- wurtzite magnesium selenide (11-20) (P6$_{3}$mc, no. 186), 6.3 Å film: PBEsol average nearest-neighbor distance 2.518 angstrom, film thickness (nucleus to nucleus) 4.489 angstrom, separation of the closest pair of atoms 2.495 angstrom
- tantala (010) (Pmmn, no. 59), 19.7 Å film: PBE average nearest-neighbor distance 1.926 angstrom, film thickness (nucleus to nucleus) 17.64 angstrom, separation of the closest pair of atoms 1.885 angstrom
- Ag1 Al1 (11-20) (P-6m2, no. 187), 7.3 Å film: PBEsol average nearest-neighbor distance 2.682 angstrom, film thickness (nucleus to nucleus) 5.689 angstrom, separation of the closest pair of atoms 2.654 angstrom
- cupric oxide (101) (P4$_{2}$/mmc, no. 131), 10.3 Å film: PBE average nearest-neighbor distance 1.900 angstrom, film thickness (nucleus to nucleus) 8.748 angstrom, separation of the closest pair of atoms 1.846 angstrom
- Al1 B1 N2 (11-20) (R3m, no. 160), 8.5 Å film: PBEsol average nearest-neighbor distance 1.594 angstrom, film thickness (nucleus to nucleus) 7.421 angstrom, separation of the closest pair of atoms 1.459 angstrom
- BaZn2P2 (I4/mmm), (100) surface, 5.9 Å film: r2SCAN average nearest-neighbor distance 2.540 angstrom, film thickness (nucleus to nucleus) 4.287 angstrom, separation of the closest pair of atoms 2.276 angstrom
- FeB-type hafnium monosilicide (001) (Pnma, no. 62), 7.9 Å film: PBE average nearest-neighbor distance 2.555 angstrom, film thickness (nucleus to nucleus) 6.826 angstrom, separation of the closest pair of atoms 2.424 angstrom
- Si4 Ti1 V1 (110) (F222, no. 22), 8.1 Å film: PBEsol average nearest-neighbor distance 2.460 angstrom, film thickness (nucleus to nucleus) 7.054 angstrom, separation of the closest pair of atoms 2.405 angstrom
- Ge1 La1 Pt1 (110) (I4$_{1}$md, no. 109), 4.6 Å film: PBE average nearest-neighbor distance 2.592 angstrom, film thickness (nucleus to nucleus) 2.962 angstrom, separation of the closest pair of atoms 2.416 angstrom
- RuCS (Pmn21), (100) surface, 7.1 Å film: PBE average nearest-neighbor distance 1.859 angstrom, film thickness (nucleus to nucleus) 6.515 angstrom, separation of the closest pair of atoms 1.743 angstrom
- Ir4 Pt1 (110) (I4/m, no. 87), 8.6 Å film: PBEsol average nearest-neighbor distance 2.626 angstrom, film thickness (nucleus to nucleus) 7.438 angstrom, separation of the closest pair of atoms 2.600 angstrom
- Al1 Cu1, (001) film, about 13 Å thick (on the ordered crystal's own axes), with Ag for the outermost Cu: PBE average nearest-neighbor distance 2.573 angstrom, geometric thickness (center to center of the outermost atoms) 12.27 angstrom, nearest-neighbor distance between a substituted site and the rest of the film 2.651 angstrom
- Ge2 Pb1 Si1 (11-20) (R3m, no. 160), 6.3 Å film: PBEsol average nearest-neighbor distance 2.528 angstrom, film thickness (nucleus to nucleus) 5.100 angstrom, separation of the closest pair of atoms 2.425 angstrom
- Mo1 W2 (001) (I4/mmm, no. 139), 4.7 Å film: PBEsol average nearest-neighbor distance 2.645 angstrom, film thickness (nucleus to nucleus) 2.861 angstrom, separation of the closest pair of atoms 2.645 angstrom
- I5 La3 Si1 (010) (P-1, no. 2), 8.7 Å film: r2SCAN average nearest-neighbor distance 3.003 angstrom, film thickness (nucleus to nucleus) 8.516 angstrom, separation of the closest pair of atoms 2.182 angstrom
- MAX-phase Ta$_{2}$GaC (11-20), 6.2 Å film: PBEsol average nearest-neighbor distance 2.243 angstrom, film thickness (nucleus to nucleus) 4.614 angstrom, separation of the closest pair of atoms 2.051 angstrom
- Ge1 Pt1 Se1 (100) (Pca2$_{1}$, no. 29), 12.0 Å film: PBEsol average nearest-neighbor distance 2.422 angstrom, film thickness (nucleus to nucleus) 10.64 angstrom, separation of the closest pair of atoms 2.312 angstrom
- S1 Se1 W1 (R3m, no. 160), sheet, 3 layers: PBE+D3(BJ) average nearest-neighbor distance 2.453 angstrom, geometric thickness (center to center of the outermost atoms) 15.67 angstrom, average spacing between adjacent layers 6.202 angstrom
- B2 ScRu (110) (Pm-3m, no. 221), 9.0 Å film: PBEsol average nearest-neighbor distance 2.690 angstrom, film thickness (nucleus to nucleus) 6.643 angstrom, separation of the closest pair of atoms 2.688 angstrom
- rocksalt lithium bromide (001), 13.8 Å film: r2SCAN average nearest-neighbor distance 2.675 angstrom, film thickness (nucleus to nucleus) 11.08 angstrom, separation of the closest pair of atoms 2.594 angstrom
- monoclinic hafnia (001) (P2$_{1}$/c, no. 14), 13.2 Å film: PBE average nearest-neighbor distance 2.029 angstrom, film thickness (nucleus to nucleus) 12.70 angstrom, separation of the closest pair of atoms 1.972 angstrom
- hexagonal gallium telluride, sheet, 2 layers: PBE+D3(BJ) average nearest-neighbor distance 2.564 angstrom, geometric thickness (center to center of the outermost atoms) 13.38 angstrom, average spacing between adjacent layers 8.365 angstrom
- rutile titanium dioxide (001), 5.8 Å film: LDA average nearest-neighbor distance 1.778 angstrom, film thickness (nucleus to nucleus) 4.575 angstrom, separation of the closest pair of atoms 1.757 angstrom
- hexagonal nickel antimonide (11-20), 3.9 Å film: PBEsol average nearest-neighbor distance 2.472 angstrom, film thickness (nucleus to nucleus) 2.547 angstrom, separation of the closest pair of atoms 2.472 angstrom
- Ag1 Cu1 Sn1 (001) (I4/mmm, no. 139), 12.6 Å film: r2SCAN average nearest-neighbor distance 2.704 angstrom, film thickness (nucleus to nucleus) 9.981 angstrom, separation of the closest pair of atoms 2.674 angstrom
- tetragonal γ-lithium aluminum oxide (001), 9.4 Å film: PBE average nearest-neighbor distance 1.773 angstrom, film thickness (nucleus to nucleus) 8.037 angstrom, separation of the closest pair of atoms 1.674 angstrom
- dinickel boride (101) (I4/mcm, no. 140), 8.1 Å film: PBE average nearest-neighbor distance 2.047 angstrom, film thickness (nucleus to nucleus) 6.833 angstrom, separation of the closest pair of atoms 1.987 angstrom
- ferroelectric lithium niobate (11-20) (R3c, no. 161), 7.7 Å film: PBEsol average nearest-neighbor distance 1.877 angstrom, film thickness (nucleus to nucleus) 7.945 angstrom, separation of the closest pair of atoms 1.758 angstrom
- Be1 Cd1 Hg1 Te3 (11-20) (P3m1, no. 156), 4.5 Å film: PBE average nearest-neighbor distance 2.587 angstrom, film thickness (nucleus to nucleus) 3.065 angstrom, separation of the closest pair of atoms 2.371 angstrom
- ε-Ag3Sn (Pmmn), (100) surface, 7.3 Å film: PBE average nearest-neighbor distance 2.979 angstrom, film thickness (nucleus to nucleus) 5.131 angstrom, separation of the closest pair of atoms 2.913 angstrom
- Cu1 Li1 S1 (101) (P4$_{2}$/mmc, no. 131), 9.5 Å film: PBEsol average nearest-neighbor distance 2.317 angstrom, film thickness (nucleus to nucleus) 8.055 angstrom, separation of the closest pair of atoms 2.223 angstrom
- Mo2 S3 Se3 W1 (Cm, no. 8), sheet, 1 layer: PBE+D3(BJ) average nearest-neighbor distance 2.445 angstrom, geometric thickness (center to center of the outermost atoms) 3.430 angstrom, lattice parameter a 3.216 angstrom, unit-cell edge length b 16.70 angstrom